- C2HgInO6 in R-3, No. 148: r2SCAN theoretical band gap 0.14 eV
- VFe in P4/nmm: r2SCAN crystallographic density Dx 7.08 g cm⁻³, decomposition energy (negative if stable) 1 meV atom⁻¹, atomisation energy per atom 4.78 eV per atom, N(EF) 0.74 per eV per atom
- CaCrF6Rb2 in I41md, No. 109: r2SCAN+U formation energy from the elements -3.30 eV per atom
- PoOS in P4/nmm: r2SCAN crystallographic density Dx 8.53 g cm⁻³, atomisation energy per atom 3.14 eV per atom